DFT (PBEsol) run on Y4AsPSe3 (P-6m2, #187) (remark: doubtful: the cell and its end members may not have kept one structure) finished: energy of mixing from Y4As2Se3 and Y4P2Se3 in the P-6m2 structure = -5.546 meV/atom